Calculated properties

Q: What does PET-MAD-S 1.6 (machine-learned potential) give for ordered Hf0.5Zr0.5WMo (No. 44) (remark: without LO-TO splitting)?
A: The highest zone-center phonon is 287 cm-1.

Q: What does GGA-PBEsol give for an atomically thin sheet of Bi5SbTe9 (+0.5% biaxial strain in its plane)?
A: The energy relative to the unstrained cell is 0.339 meV/atom and the mean in-plane stress, positive in tension is 0.350 N/m.

Task: estimate the optB88-vdW result for Mg4VN4 (No. 215) (+1.2% biaxial strain in the (110) plane).
Answer: density of states within about 0.2 eV of the Fermi level 0.323 states/eV per atom, spin polarisation near the Fermi level 99.97 % and largest spin moment on one atom 1.010 μB

Task: estimate the GGA-PBEsol result for TaSiC2 (P3m1) (+3% biaxial strain in the (0001) plane).
Answer: lattice constant a 3.310 Å, lattice constant c 15.93 Å, density 7.681 g/cm³, mean distance to the nearest neighbour 1.971 Å, shortest distance from C to its first shell of neighbours 1.872 Å and longest distance from C to its first shell of neighbours 2.120 Å